Relaxed structures from a DFT study of interstitial O near the interface of SiO2 on 4H-SiC(11-20)

They can include metastable forms and reference structures, such as a clean host or a free molecule. Learned potentials proposed many of the starting structures, and made any amorphous part.

A periodic cell (C160H8O115Si212, charge +1, net moment 1 μB), relaxed in HSE06:
495
Lattice="10.6618 10.0772 0 -10.6618 10.0772 0 0.455 0.5969 26.1351" pbc="T T T"
C -2.562 12.191 0.547
C 8.101 12.189 0.543
C -4.25 9.522 0.637
C 6.414 9.517 0.625
Si -7.862 10.226 0.631
Si 2.798 10.228 0.634
C -7.835 12.15 0.596
C 2.828 12.151 0.594
Si 4.569 5.188 0.74
C -6.112 7.075 0.668
C 4.55 7.075 0.677
Si -4.32 7.621 0.68
Si 6.342 7.619 0.678
Si -2.548 10.288 0.74
Si 8.116 10.285 0.73
Si 4.571 15.265 0.738
C -0.612 17.297 0.749
Si 1.025 2.634 0.786
C 0.935 4.529 0.795
C -4.326 4.595 0.838
Si -0.74 5.35 0.804
C -0.612 7.218 0.762
C -9.584 9.511 0.759
C 1.077 9.511 0.763
Si 1.025 12.71 0.777
Si -4.334 12.803 0.787
Si 6.33 12.802 0.786
C 0.934 14.605 0.791
C -4.328 14.673 0.839
Si -0.74 15.428 0.802
Si 1.174 7.668 0.907
Si 1.174 17.744 0.9
Si -1.641 2.726 2.147
Si -1.641 12.805 2.149
Si 0.127 0.168 2.231
C -3.39 7.107 2.236
C 7.274 7.105 2.233
Si -1.615 7.77 2.249
C -6.988 9.614 2.204
C 3.674 9.614 2.204
C -1.647 9.656 2.248
C 9.016 9.656 2.24
Si -5.214 10.223 2.178
Si 0.126 10.247 2.235
Si 5.448 10.223 2.17
Si -6.964 12.741 2.194
Si 3.698 12.742 2.192
Si -1.613 17.846 2.242
C 0.12 2.052 2.275
C 3.684 4.548 2.255
C -1.635 4.617 2.283
Si -3.411 5.223 2.323
Si 1.913 5.159 2.3
Si -6.943 7.71 2.257
Si 3.72 7.711 2.262
C -5.201 12.111 2.272
C 0.12 12.13 2.27
C 5.461 12.11 2.27
C 3.685 14.626 2.254
C -1.634 14.695 2.283
Si 1.912 15.236 2.298
Si -3.41 15.3 2.323
C 1.986 7.029 2.387
C 1.985 17.106 2.382
C -4.304 9.614 3.737
C 6.358 9.614 3.731
C -7.868 12.133 3.747
C 2.793 12.134 3.745
C -2.527 12.163 3.731
C 8.133 12.162 3.728
Si 1.013 2.677 3.8
C -4.312 4.569 3.824
C 1.017 4.558 3.827
Si -0.749 5.211 3.814
Si 4.581 5.197 3.788
C -6.048 7.097 3.781
C -0.744 7.112 3.794
C 4.616 7.097 3.783
Si -4.282 7.73 3.773
Si 1.037 7.718 3.831
Si 6.383 7.73 3.771
C -9.633 9.606 3.77
C 1.028 9.607 3.774
Si -7.861 10.241 3.753
Si 2.801 10.243 3.752
Si -2.535 10.271 3.77
Si 8.128 10.27 3.765
Si -4.309 12.757 3.79
Si 1.013 12.755 3.799
Si 6.352 12.757 3.788
C -4.311 14.647 3.824
C 1.018 14.636 3.827
Si -0.748 15.289 3.814
Si 4.579 15.274 3.788
C -0.743 17.189 3.79
Si 1.038 17.794 3.829
Si 0.135 0.165 5.309
C 0.128 2.055 5.329
Si -1.644 2.69 5.293
C -1.642 4.577 5.336
C 3.69 4.571 5.322
Si -3.417 5.206 5.34
Si 1.917 5.201 5.338
C -3.405 7.102 5.316
C 7.259 7.102 5.315
Si -6.96 7.721 5.31
Si -1.636 7.732 5.32
Si 3.704 7.722 5.309
C -6.971 9.61 5.296
C -1.646 9.623 5.308
C 3.691 9.611 5.293
C 9.016 9.622 5.303
Si -5.197 10.242 5.289
Si 0.134 10.244 5.313
Si 5.465 10.242 5.284
C -5.197 12.135 5.322
C 0.129 12.134 5.332
C 5.464 12.134 5.319
Si -6.975 12.758 5.292
Si -1.643 12.769 5.296
Si 3.686 12.759 5.292
C 3.689 14.648 5.323
C -1.64 14.656 5.338
Si -3.415 15.284 5.339
Si 1.916 15.278 5.342
Si -1.634 17.809 5.319
C 1.927 7.097 5.352
C 1.926 17.173 5.353
Si 4.585 5.204 6.85
C -6.072 7.099 6.844
C 4.592 7.098 6.843
Si -4.3 7.726 6.843
Si 6.365 7.726 6.842
C -4.307 9.614 6.835
C 6.355 9.614 6.83
Si -7.86 10.242 6.834
Si -2.532 10.249 6.842
Si 2.801 10.244 6.83
Si 8.13 10.248 6.838
C -7.864 12.136 6.833
C -2.533 12.142 6.842
C 2.797 12.138 6.833
C 8.127 12.141 6.838
Si 1.02 2.683 6.857
C -4.307 4.574 6.869
C 1.025 4.572 6.868
Si -0.748 5.208 6.858
C -0.742 7.104 6.856
Si 1.032 7.727 6.864
C -9.637 9.613 6.85
C 1.023 9.615 6.857
Si -4.309 12.762 6.854
Si 1.02 12.762 6.863
Si 6.351 12.762 6.852
C 1.026 14.649 6.876
C -4.304 14.651 6.869
Si -0.747 15.286 6.863
Si 4.582 15.282 6.853
C -0.742 17.181 6.856
Si 1.034 17.802 6.87
C 0.127 2.062 8.398
Si -1.647 2.687 8.378
C -1.639 4.576 8.389
C 3.695 4.572 8.386
Si -3.413 5.208 8.392
Si 1.922 5.204 8.389
C -3.406 7.102 8.38
C 1.928 7.101 8.392
C 7.256 7.102 8.38
Si -6.962 7.723 8.374
Si -1.635 7.729 8.38
Si 3.702 7.725 8.368
C -6.972 9.611 8.375
C -1.643 9.617 8.382
C 3.688 9.612 8.366
C 9.018 9.617 8.378
Si -5.197 10.244 8.374
Si 5.464 10.246 8.367
Si 0.13 10.25 8.393
C -5.199 12.139 8.393
C 0.129 12.141 8.409
C 5.46 12.139 8.39
Si -6.976 12.76 8.367
Si -1.645 12.767 8.383
Si 3.684 12.763 8.367
C -1.635 14.654 8.394
C 3.693 14.651 8.391
Si -3.409 15.285 8.392
Si 1.919 15.282 8.404
C 1.924 17.177 8.402
Si -1.632 17.805 8.385
Si 0.132 20.323 8.383
Si 1.016 2.683 9.932
C -4.298 4.577 9.932
C 1.031 4.572 9.925
Si -0.743 5.206 9.909
Si 4.595 5.203 9.911
C -6.063 7.098 9.899
C -0.732 7.102 9.914
C 4.599 7.096 9.897
Si -4.29 7.728 9.91
Si 1.034 7.732 9.905
Si 6.373 7.728 9.907
C -9.643 9.62 9.925
C -4.308 9.617 9.917
C 1.018 9.62 9.944
C 6.351 9.617 9.908
Si -7.866 10.24 9.909
Si -2.533 10.248 9.913
Si 2.796 10.245 9.895
Si 8.127 10.247 9.909
C -7.871 12.134 9.896
C -2.536 12.141 9.925
C 2.791 12.135 9.896
C 8.12 12.142 9.92
Si -4.312 12.764 9.931
Si 1.018 12.763 9.948
Si 6.346 12.765 9.928
C -4.295 14.652 9.931
C 1.032 14.651 9.947
Si -0.741 15.286 9.921
Si 4.588 15.282 9.921
C -0.737 17.181 9.922
Si 1.035 17.806 9.929
C -1.625 4.578 11.444
C 3.704 4.566 11.447
Si 1.94 5.199 11.434
C -3.37 7.104 11.442
C 1.938 7.101 11.432
C 7.276 7.105 11.444
Si -6.953 7.713 11.423
Si -1.606 7.736 11.442
Si 3.716 7.721 11.413
C -6.978 9.603 11.448
C 3.68 9.606 11.423
C 9.012 9.625 11.445
Si -5.215 10.252 11.447
Si 5.45 10.257 11.435
Si -6.986 12.755 11.418
Si 3.673 12.763 11.421
C 0.11 2.074 11.489
Si -1.658 2.689 11.453
Si -3.403 5.206 11.458
C -1.645 9.619 11.454
Si 0.126 10.248 11.493
C -5.213 12.146 11.474
C 0.117 12.147 11.519
C 5.448 12.147 11.472
Si -1.656 12.768 11.461
C 3.7 14.643 11.458
C -1.622 14.656 11.455
Si -3.398 15.286 11.457
Si 1.933 15.292 11.475
C 1.932 17.185 11.459
Si -1.611 17.815 11.457
Si 0.125 20.33 11.46
Si -0.715 5.22 12.948
C -6.005 7.04 12.893
C 4.626 7.056 12.922
Si -4.275 7.744 12.945
Si 1.059 7.732 12.923
Si 2.78 10.247 12.938
C -7.922 12.11 12.896
C 2.732 12.116 12.898
Si 1.018 2.697 13.022
C -4.275 4.573 13.016
C 1.079 4.601 12.999
Si 4.611 5.171 12.98
C -0.681 7.103 13.003
Si 6.379 7.749 12.95
C -4.351 9.634 12.98
C 6.323 9.637 12.963
Si -7.891 10.228 12.977
Si -2.576 10.235 12.974
Si 8.097 10.235 12.973
C -2.576 12.131 12.993
C 8.093 12.135 12.998
Si -4.33 12.769 13.026
Si 6.334 12.767 13.024
C -4.281 14.655 13.011
C 1.083 14.71 13.048
Si 4.603 15.24 13
Si -0.712 15.317 12.968
C -0.71 17.2 13.004
Si 1.076 17.827 13.009
C 1.001 19.704 13.001
C 1.028 9.584 13.089
Si 1.017 12.818 13.053
O 2.196 6.998 14.202
Si -1.666 2.749 14.442
Si -6.794 7.69 14.391
Si 3.824 7.717 14.422
C -1.669 9.565 14.45
C 3.732 9.555 14.4
Si -7.087 12.659 14.415
Si 3.571 12.684 14.418
Si -1.689 12.829 14.439
C -1.603 4.635 14.473
Si 2.023 5.236 14.477
Si -3.371 5.31 14.492
C -3.394 7.169 14.491
C 7.246 7.173 14.502
Si -1.645 7.72 14.508
C -6.941 9.533 14.478
C 8.989 9.572 14.462
Si 5.466 10.225 14.533
Si 10.703 10.228 14.504
C 5.355 12.119 14.545
C -1.634 14.705 14.476
Si -3.383 15.391 14.491
C 2.085 17.298 14.527
Si -1.648 17.792 14.526
C 0.079 2.057 14.568
C 3.734 4.502 14.56
Si -5.211 10.227 14.568
Si 0.014 10.267 14.573
C -5.3 12.127 14.554
C 0.062 12.157 14.577
C 3.729 14.581 14.58
Si 1.995 15.418 14.595
H -2.187 9.922 15.348
H 8.496 9.955 15.363
C 2.939 9.382 15.584
H -7.779 12.175 15.623
H 2.88 12.182 15.619
O 1.025 5.273 15.729
O -5.891 7.28 15.726
O 4.706 7.27 15.733
O -0.955 6.983 15.835
O -7.597 9.494 15.783
O -4.452 9.478 15.819
O 6.166 9.46 15.807
O -5.187 12.78 15.848
O 5.489 12.766 15.837
O -4.255 15.109 15.846
O 0.957 15.173 15.819
O 0.399 2.528 15.922
O -4.226 5.01 15.85
Si -0.606 5.387 15.877
O 0.345 12.583 15.95
Si -0.65 15.412 15.911
O -0.978 17.017 15.85
O 0.57 19.56 15.854
Si -4.358 7.834 15.97
Si 6.267 7.819 15.968
O -2.19 12.425 15.964
O 8.518 12.466 15.985
Si -5.681 14.358 15.986
Si 4.995 14.351 15.98
Si 1.792 18.501 15.956
O 0.302 9.792 16.14
Si 1.612 9.023 16.616
Si -0.89 2.872 16.924
O 2.994 9.962 16.866
Si -0.959 12.908 16.935
O -0.936 4.494 17.19
O -1.062 14.524 17.212
O 1.67 17.715 17.346
O 4.318 4.603 17.405
O -3.704 7.508 17.421
O 6.879 7.496 17.432
O 4.353 14.652 17.414
O 1.389 7.726 17.52
O -0.86 2.15 18.328
O -0.922 12.166 18.334
Si -3.507 8.123 18.924
Si 7.093 8.129 18.927
Si 1.685 17.899 18.95
O -2.074 8.894 19.001
O 8.531 8.883 18.976
Si 4.518 14.343 18.985
Si -6.186 14.385 18.982
Si 1.616 7.81 19.139
O -4.834 9.023 19.138
O 5.762 9.031 19.145
O 3.204 8.031 19.294
O -7.413 8.085 19.261
O -6.744 12.929 19.295
O 4.028 12.855 19.291
O 0.554 19.002 19.312
O -4.631 14.46 19.376
O 6.07 14.455 19.384
O 0.596 9.003 19.533
O -6.896 10.473 19.623
O 3.64 10.417 19.723
O 3.635 5.361 19.842
O 1.35 16.58 19.831
Si -1.328 2.157 19.874
Si -6.27 9.037 19.872
Si 4.338 9.009 19.903
Si -1.367 12.249 19.886
O 3.652 15.37 19.85
O 1.29 6.484 19.993
O -2.919 12.622 20.024
O 7.785 12.612 20.026
Si -0.889 19.302 19.983
Si -0.91 9.269 20.082
O -3.459 7.086 20.15
O 7.142 7.097 20.156
O 1.692 1.937 20.299
Si -7.372 11.831 20.267
Si 3.287 11.847 20.282
O 1.705 12.142 20.261
O 9.627 10.762 20.407
O -1.082 10.802 20.495
Si -3.817 13.812 20.616
Si 6.876 13.795 20.622
O -0.519 13.32 20.734
O -0.49 3.197 20.772
Si 2.416 15.807 20.785
Si 2.423 5.682 20.854
O -2.93 4.877 21.327
Si 0.961 13.103 21.324
O -2.94 14.963 21.307
Si 0.985 2.936 21.353
O 1.762 4.348 21.438
O 4.567 8.611 21.446
O -6.071 8.668 21.429
O 1.685 14.536 21.436
O -0.965 18.529 21.388
O -1.021 8.454 21.45
Si -3.503 6.355 21.593
Si -3.501 16.441 21.596
O -4.833 13.301 21.735
O 5.863 13.272 21.738
O -6.941 11.887 21.817
O 3.708 11.925 21.835
O 3.006 16.715 21.991
O -5.029 6.364 22.14
O 3.019 6.562 22.073
O 5.654 6.343 22.192
Si 4.401 7.339 22.424
Si -6.268 7.378 22.383
Si -5.657 12.307 22.68
Si 5.015 12.301 22.684
O -2.554 17.095 22.724
O 1.002 2.271 22.834
O -2.591 6.995 22.762
O 0.991 12.404 22.791
Si -1.684 18.45 22.825
Si -1.729 8.351 22.885
O -4.775 11.023 23.033
O 5.879 10.999 23.026
O -2.726 9.564 23.21
O 7.974 9.584 23.157
O -6.272 7.878 23.915
O 4.404 7.872 23.94
O -0.561 8.269 24.004
Si 7.178 10.742 23.952
Si -3.492 10.757 23.974
O -2.584 12.101 23.968
O 8.064 12.1 23.963
O -6.119 13.026 24.036
O 4.568 13.025 24.044
O -0.536 18.37 23.97
O -0.624 3.757 24.079
O -0.622 13.85 24.086
Si 0.852 3.118 24.199
Si 0.858 13.213 24.182
O 2.214 4.008 24.372
O 2.23 14.087 24.362
O -3.068 4.555 24.468
O -3.068 14.633 24.467
Si -2.022 3.297 24.776
Si -2.016 13.379 24.781
Si 3.637 3.671 25.141
Si 3.647 13.746 25.137
Si -6.706 8.34 25.389
Si 3.958 8.342 25.405
Si -0.367 8.975 25.437
O -4.194 10.497 25.434
O 6.476 10.468 25.413
Si -0.361 19.054 25.417
Si -2.89 5.786 25.534
O -3.211 7.407 25.494
O 7.446 7.406 25.488
O -6.794 9.977 25.496
O 3.868 9.978 25.501
O 9.147 10.108 25.547
Si -2.894 15.864 25.534
O 4.308 5.097 25.56
O 0.962 9.945 25.557
O -1.516 10.11 25.56
O 0.768 12.523 25.648
O 4.313 15.173 25.559
O 0.966 20.026 25.552
O 0.757 2.443 25.668
O -1.282 5.642 25.706
O 2.47 7.738 25.727
O -1.287 15.72 25.708
O 2.47 17.814 25.72
H -4.654 12.973 25.756
H 6.013 12.964 25.756
H 1.913 5.525 26.059
H 1.914 15.602 26.057

A periodic cell (C160H8O115Si212), relaxed in HSE06:
495
Lattice="10.6618 10.0772 0 -10.6618 10.0772 0 0.455 0.5969 26.1351" pbc="T T T"
C -2.563 12.191 0.549
C 8.104 12.192 0.544
C -4.252 9.523 0.645
C 6.416 9.52 0.624
Si -7.858 10.228 0.633
Si 2.798 10.227 0.634
C -7.83 12.153 0.591
C 2.826 12.152 0.593
Si 4.573 5.192 0.749
C -6.113 7.076 0.671
C 4.554 7.077 0.689
Si -4.322 7.622 0.683
Si 6.345 7.621 0.682
Si -2.55 10.289 0.746
Si 8.117 10.288 0.733
Si 4.57 15.266 0.741
Si 1.027 2.633 0.772
C 0.934 4.529 0.791
C -4.329 4.595 0.838
Si -0.741 5.351 0.806
C -0.611 7.219 0.763
C -9.579 9.514 0.764
C 1.076 9.512 0.76
Si 1.022 12.71 0.777
Si -4.334 12.806 0.792
Si 6.33 12.803 0.785
C 0.933 14.606 0.792
C -4.326 14.675 0.843
Si -0.74 15.43 0.804
C -0.61 17.299 0.754
Si 1.175 7.669 0.905
Si 1.176 17.747 0.906
Si -1.64 2.726 2.149
Si 0.128 0.169 2.233
C -3.391 7.106 2.236
C 7.275 7.107 2.236
C -6.988 9.614 2.206
C 3.672 9.615 2.206
C -1.647 9.656 2.25
C 9.016 9.656 2.242
Si -5.214 10.223 2.185
Si 0.125 10.246 2.235
Si 5.448 10.223 2.17
Si -6.964 12.741 2.195
Si 3.697 12.741 2.193
Si -1.642 12.804 2.152
Si -1.613 17.847 2.247
C 0.121 2.053 2.265
C 3.684 4.548 2.258
C -1.636 4.617 2.283
Si -3.412 5.222 2.324
Si 1.912 5.158 2.298
Si -6.943 7.711 2.26
Si 3.72 7.712 2.268
Si -1.615 7.769 2.251
C -5.202 12.111 2.274
C 0.118 12.129 2.268
C 5.46 12.11 2.268
C 3.683 14.625 2.254
C -1.634 14.695 2.284
Si 1.911 15.235 2.3
Si -3.41 15.301 2.327
C 1.986 7.029 2.383
C 1.985 17.105 2.384
C -4.305 9.612 3.74
C 6.357 9.613 3.731
C -7.87 12.132 3.744
C 2.792 12.133 3.745
C -2.529 12.162 3.73
C 8.133 12.161 3.726
Si 1.012 2.676 3.796
C -4.314 4.568 3.823
C 1.016 4.557 3.823
Si -0.75 5.209 3.815
Si 4.579 5.196 3.793
C -6.048 7.095 3.781
C -0.745 7.111 3.793
C 4.616 7.096 3.786
Si -4.282 7.728 3.775
Si 1.036 7.716 3.829
Si 6.382 7.729 3.775
C -9.634 9.605 3.77
C 1.028 9.606 3.771
Si -7.862 10.241 3.755
Si 2.799 10.241 3.756
Si -2.535 10.27 3.774
Si 8.127 10.269 3.767
Si -4.311 12.756 3.793
Si 1.012 12.753 3.799
Si 6.35 12.755 3.789
C -4.312 14.646 3.825
C 1.017 14.634 3.826
Si -0.749 15.287 3.817
Si 4.578 15.272 3.79
C -0.743 17.188 3.791
Si 1.038 17.793 3.831
Si 0.133 0.163 5.31
C 0.126 2.052 5.324
Si -1.646 2.688 5.293
C -1.644 4.575 5.334
C 3.688 4.569 5.322
Si -3.419 5.203 5.341
Si 1.915 5.198 5.338
C -3.406 7.099 5.315
C 1.925 7.094 5.345
C 7.258 7.1 5.315
Si -6.961 7.719 5.311
Si -1.637 7.729 5.322
Si 3.701 7.72 5.313
C -6.972 9.608 5.295
C -1.647 9.621 5.309
C 3.689 9.609 5.296
C 9.014 9.62 5.303
Si -5.198 10.24 5.293
Si 0.133 10.242 5.313
Si 5.463 10.24 5.288
C -5.199 12.132 5.321
C 0.127 12.131 5.328
C 5.462 12.132 5.318
Si -6.977 12.756 5.294
Si -1.645 12.766 5.298
Si 3.684 12.756 5.294
C 3.688 14.645 5.322
C -1.642 14.653 5.337
Si -3.417 15.282 5.343
Si 1.915 15.275 5.343
Si -1.635 17.807 5.321
C 1.926 17.171 5.351
C -6.073 7.095 6.841
C 4.59 7.095 6.842
Si -4.301 7.722 6.845
Si 6.362 7.723 6.845
C -9.64 9.609 6.847
C -4.308 9.61 6.835
C 6.351 9.611 6.832
Si -7.863 10.239 6.836
Si -2.534 10.245 6.846
Si 2.798 10.24 6.839
Si 8.127 10.244 6.84
C -7.867 12.133 6.83
C -2.536 12.139 6.839
C 2.794 12.133 6.833
C 8.124 12.137 6.834
Si 1.017 2.679 6.857
C -4.309 4.57 6.867
C 1.022 4.567 6.864
Si -0.75 5.204 6.86
Si 4.582 5.201 6.854
C -0.745 7.101 6.853
Si 1.03 7.723 6.858
C 1.021 9.611 6.852
Si -4.312 12.759 6.857
Si 1.018 12.758 6.862
Si 6.348 12.758 6.854
C -4.307 14.648 6.869
C 1.024 14.646 6.872
Si -0.749 15.282 6.864
Si 4.58 15.277 6.855
C -0.743 17.178 6.854
Si 1.032 17.798 6.869
C 0.124 2.055 8.393
Si -1.65 2.683 8.378
C -1.642 4.57 8.385
C 3.691 4.568 8.385
Si -3.415 5.202 8.393
Si 1.916 5.199 8.39
C -3.409 7.097 8.376
C 1.923 7.095 8.374
C 7.255 7.098 8.379
Si -6.963 7.718 8.373
Si -1.637 7.723 8.385
Si 3.697 7.718 8.371
C -6.974 9.607 8.373
C -1.645 9.613 8.383
C 3.684 9.607 8.377
C 9.014 9.612 8.376
Si -5.198 10.24 8.377
Si 0.129 10.245 8.392
Si 5.459 10.24 8.374
C -5.202 12.134 8.391
C 0.127 12.138 8.4
C 5.457 12.134 8.389
Si -6.98 12.756 8.369
Si -1.648 12.762 8.384
Si 3.681 12.756 8.372
C -1.639 14.65 8.392
C 3.691 14.645 8.388
Si -3.413 15.281 8.395
Si 1.918 15.278 8.402
C 1.924 17.173 8.396
Si -1.634 17.801 8.385
Si 0.129 20.318 8.383
Si 1.011 2.676 9.933
C -4.302 4.569 9.928
C 1.026 4.561 9.919
Si -0.745 5.2 9.911
Si 4.588 5.198 9.917
C -6.065 7.091 9.893
C -0.738 7.096 9.912
C 4.597 7.092 9.894
Si -4.291 7.721 9.91
Si 1.032 7.722 9.893
Si 6.368 7.722 9.91
C -9.646 9.612 9.92
C -4.309 9.611 9.915
C 1.014 9.615 9.933
C 6.344 9.612 9.913
Si -7.867 10.234 9.909
Si -2.533 10.24 9.922
Si 2.79 10.236 9.917
Si 8.12 10.241 9.91
C -7.875 12.127 9.892
C -2.54 12.136 9.922
C 2.787 12.129 9.899
C 8.116 12.134 9.913
Si -4.315 12.758 9.932
Si 1.014 12.761 9.941
Si 6.342 12.758 9.93
C -4.299 14.647 9.93
C 1.031 14.649 9.939
Si -0.743 15.281 9.92
Si 4.587 15.275 9.92
C -0.737 17.175 9.917
Si 1.035 17.8 9.924
Si -1.662 2.681 11.448
C -1.629 4.567 11.44
C 3.698 4.554 11.446
Si 1.928 5.191 11.442
C -3.375 7.097 11.434
C 1.933 7.087 11.385
C 7.279 7.099 11.439
Si -6.952 7.707 11.418
Si 3.702 7.704 11.418
C -6.974 9.595 11.444
C 9.004 9.614 11.442
Si -5.209 10.245 11.45
Si 5.439 10.248 11.447
Si -6.991 12.747 11.42
Si 3.668 12.755 11.427
C 1.934 17.18 11.449
C 0.104 2.057 11.483
Si -3.403 5.201 11.456
Si -1.605 7.723 11.457
C -1.645 9.613 11.46
C 3.674 9.596 11.459
Si 0.128 10.254 11.485
C -5.215 12.137 11.471
C 5.443 12.14 11.472
C 0.113 12.154 11.497
Si -1.658 12.763 11.458
C 3.697 14.637 11.454
C -1.627 14.652 11.451
Si -3.404 15.28 11.459
Si 1.933 15.29 11.468
Si -1.612 17.807 11.452
Si 0.118 20.321 11.455
C -6.005 7.035 12.886
C 4.642 7.035 12.901
Si -4.27 7.735 12.943
Si 1.084 7.728 12.912
Si 6.378 7.738 12.946
C -7.925 12.091 12.889
C 2.73 12.115 12.905
Si 1.013 2.686 13.022
C -4.281 4.569 13.01
C 1.071 4.564 12.994
Si 4.598 5.148 12.991
Si -0.708 5.209 12.951
C -0.691 7.093 12.996
C -4.34 9.624 12.981
C 1.002 9.616 13.041
C 6.302 9.628 12.977
Si -7.892 10.218 12.972
Si -2.556 10.217 13
Si 2.761 10.234 12.993
Si 8.082 10.224 12.972
C -2.576 12.119 12.99
C 8.083 12.119 12.982
Si -4.329 12.756 13.025
Si 1.015 12.821 13.031
Si 6.33 12.764 13.025
C -4.283 14.643 13.009
C 1.082 14.712 13.038
Si 4.601 15.237 12.994
Si -0.715 15.313 12.963
C -0.708 17.193 12.994
Si 1.077 17.819 12.999
C 1 19.691 12.99
C 2.125 7.094 14.334
Si -1.678 2.725 14.426
Si -6.793 7.683 14.383
Si 3.865 7.691 14.41
Si -7.081 12.635 14.409
Si 3.567 12.686 14.422
Si -1.696 12.837 14.428
C -1.621 4.601 14.461
Si 2 5.227 14.506
Si -3.369 5.306 14.484
C -3.392 7.167 14.485
C 7.25 7.17 14.498
Si -1.618 7.687 14.535
C -6.939 9.524 14.471
C -1.635 9.548 14.496
C 3.708 9.54 14.498
C 8.987 9.559 14.45
Si 10.698 10.212 14.488
Si 0.037 10.299 14.544
C 0.046 12.189 14.538
C -1.639 14.711 14.471
Si -3.389 15.389 14.488
C 2.085 17.294 14.515
Si -1.648 17.783 14.514
C 0.066 2.029 14.562
C 3.731 4.448 14.557
Si -5.206 10.214 14.563
Si 5.448 10.232 14.562
C -5.291 12.104 14.55
C 5.354 12.127 14.553
C 3.725 14.585 14.575
Si 1.992 15.418 14.586
O 1.245 7.734 15.257
H -2.159 9.912 15.387
H 8.498 9.941 15.354
H -7.771 12.126 15.61
H 2.876 12.186 15.624
O -5.894 7.271 15.719
O -4.227 5.019 15.846
O 0.966 5.122 15.757
O 4.754 7.293 15.754
O -7.596 9.483 15.778
O -4.454 9.469 15.819
O 6.203 9.485 15.818
O 3.114 9.594 15.841
O -5.177 12.754 15.845
O 5.481 12.781 15.845
O -4.253 15.088 15.841
O 0.958 15.19 15.817
O -0.976 17.019 15.844
O 0.567 19.546 15.839
O 0.364 2.444 15.94
Si -0.647 5.318 15.897
O -1.097 6.883 15.907
O 0.342 12.642 15.9
Si -0.65 15.414 15.904
Si 1.792 18.494 15.943
Si -4.358 7.825 15.965
Si 6.295 7.842 15.974
O -2.185 12.424 15.957
O 8.483 12.408 15.955
Si -5.682 14.334 15.969
Si 4.993 14.368 15.972
O 0.564 10.009 16.078
Si 1.703 8.902 16.273
Si -0.937 2.801 16.916
Si -0.946 12.915 16.912
O -1.009 4.412 17.2
O -1.061 14.528 17.209
O 1.668 17.713 17.339
O 4.34 4.58 17.401
O -3.743 7.526 17.442
O 6.944 7.528 17.432
O 4.355 14.687 17.407
O 1.709 8.104 17.637
O -0.929 2.068 18.32
O -0.883 12.164 18.311
Si 7.183 8.144 18.925
Si -3.516 8.155 18.931
Si 1.731 17.892 18.938
O -2.062 8.891 19.006
O 8.614 8.912 18.978
Si -6.167 14.394 18.977
Si 4.532 14.381 18.973
Si 1.706 8.018 19.227
O -7.359 8.072 19.215
O 5.864 9.047 19.188
O -4.819 9.096 19.173
O -6.547 12.876 19.297
O 3.908 12.952 19.299
O 6.096 14.376 19.341
O 0.628 19.008 19.347
O -4.64 14.603 19.434
O 3.288 8.099 19.549
O 0.609 9.129 19.639
O -6.994 10.451 19.69
O 3.824 10.5 19.685
O 3.538 5.294 19.799
Si -1.37 12.285 19.847
O 1.4 16.568 19.817
Si -1.318 2.14 19.883
Si -6.271 9.05 19.88
O -2.908 12.723 19.927
O 3.761 15.459 19.867
O 1.308 6.632 19.965
Si 4.473 9.084 19.996
Si -0.818 19.317 20.003
Si -0.928 9.315 20.104
O 7.79 12.555 20.1
O 1.761 2.147 20.24
O -3.496 7.11 20.157
O 7.249 7.111 20.155
Si -7.331 11.88 20.267
Si 3.298 11.863 20.287
O 1.696 12.025 20.293
O -1.187 10.842 20.506
O 9.718 10.774 20.454
Si 6.883 13.775 20.619
Si -3.799 13.869 20.606
O -0.491 3.243 20.713
O -0.488 13.328 20.703
Si 2.402 5.784 20.824
Si 2.469 15.798 20.77
Si 0.986 3.065 21.319
O -2.936 4.884 21.297
Si 0.981 13.069 21.301
O -2.895 14.978 21.334
O -6.081 8.65 21.431
O 1.774 14.472 21.353
O -0.926 18.53 21.4
O 1.657 4.52 21.481
O -1.055 8.49 21.465
O 4.723 8.727 21.548
Si -3.511 6.357 21.587
Si -3.448 16.461 21.595
O -4.771 13.295 21.736
O 5.844 13.303 21.737
O -6.929 11.944 21.824
O 3.714 11.928 21.842
O 3.083 6.648 22.018
O 3.001 16.693 22.015
O -5.029 6.354 22.161
O 5.694 6.374 22.163
Si -6.271 7.365 22.392
Si 4.465 7.39 22.427
Si -5.632 12.335 22.68
Si 5.02 12.318 22.688
O -2.522 17.109 22.744
O 1.012 2.347 22.779
O -2.591 6.983 22.759
O 0.986 12.417 22.789
Si -1.656 18.465 22.83
Si -1.749 8.35 22.896
O -4.787 11.03 23.045
O 5.905 11.031 23.026
O -2.757 9.547 23.241
O 7.996 9.599 23.153
O -6.273 7.876 23.92
O 4.437 7.851 23.966
O -0.573 8.268 24.01
Si -3.506 10.759 23.985
Si 7.198 10.753 23.952
O -2.588 12.098 23.973
O 8.092 12.107 23.966
O 4.565 13.032 24.049
O -6.088 13.064 24.034
O -0.515 18.381 23.978
O -0.616 3.779 24.082
O -0.629 13.852 24.088
Si 0.866 3.146 24.175
Si 0.853 13.22 24.181
O 2.232 4.026 24.366
O 2.225 14.096 24.359
O -3.065 4.555 24.469
O -3.07 14.634 24.472
Si -2.008 3.306 24.782
Si -2.021 13.378 24.784
Si 3.65 3.683 25.14
Si 3.641 13.752 25.14
Si -6.707 8.34 25.393
Si 3.967 8.339 25.415
Si -0.37 8.975 25.439
O -4.203 10.511 25.449
O 6.487 10.474 25.409
Si -0.355 19.06 25.427
Si -2.894 5.789 25.535
O -3.215 7.409 25.494
O 7.444 7.408 25.492
O -6.796 9.976 25.497
O 3.874 9.976 25.503
Si -2.894 15.867 25.538
O 0.774 2.45 25.639
O 4.312 5.109 25.568
O 0.961 9.944 25.554
O -1.517 10.112 25.566
O 9.151 10.111 25.551
O 0.768 12.526 25.645
O 4.308 15.178 25.561
O 0.97 20.031 25.559
O -1.286 5.646 25.709
O 2.475 7.74 25.726
O -1.286 15.726 25.709
O 2.468 17.815 25.723
H -4.653 12.98 25.759
H 6.015 12.964 25.754
H 1.911 5.529 26.056
H 1.912 15.604 26.057
